First-principles data

Compound	Symmetry	Functional	Θ$_{D}$ (elastic) [K]
monoclinic ordered Sn$_{0.25}$Ge$_{0.75}$Se$_{2}$	C2, #5	DFT (PBEsol)	155.8
tetragonal MoRh$_{2}$Al	P4/mmm, #123	DFT (PBEsol)	523.9
orthorhombic Ta$_{2}$ReMn	Pmma, #51	MACE-MPA-0 (machine-learned potential)	385.4
Cu3BiS4	Pmn21	DFT (PBEsol)	213.0
monoclinic La$_{4}$Pd$_{2}$Sn$_{5}$	C2/m, #12	DFT (PBEsol)	236.5
orthorhombic Co$_{5}$Ir$_{7}$	Cmmm, #65	PET-OMat-S (machine-learned potential)	417.9
tetragonal Cs$_{2}$AuMnBr$_{6}$	I4/mmm, #139	DFT (PBEsol)	126.7
rhombohedral Cs$_{5}$CuSb$_{2}$	R-3m, #166	DFT (PBEsol)	98.84
orthorhombic Ti$_{3}$Co$_{2}$RuSi$_{3}$	Amm2, #38	SevenNet-0 (machine-learned potential)	392.2
CsKNH5	Cm	DFT (PBEsol)	164.7
RuCo4InGa2	I4/mmm	PET-OMat-S (machine-learned potential)	359.7
orthorhombic ordered BaSe$_{0.25}$Te$_{0.75}$	Cmmm, #65	r2SCAN meta-GGA	185.5